Calculated properties

According to HSE06 on r2SCAN geometries, an O atom (bonded to 3 In; 2.65 Å from the defect) at an O vacancy (charge 0; the missing O was bonded to 2 In and 1 Ga; nearest metals In at 1.5 Å, Ga at 1.7 Å, In at 2.5 Å, Zn at 3.2 Å and In at 3.5 Å) in low-density amorphous InGaZnO4 (5.53 g/cm³) (remark: such values missed their lab check; a learned potential made the glass) has an electric quadrupole coupling constant C_Q of the O-17 nucleus of 5.91 MHz.